DFT results

formula, space group, functional, remark, formation energy per atom [eV per atom]
tetragonal BaVNiAs₂, I4̄m2, SevenNet-0 (machine-learned potential), -, -0.66
monoclinic GaAlInB₂N₅, Cm, r²SCAN+D3(BJ), doubtful: it includes the strain energy of another functional's geometry, -0.68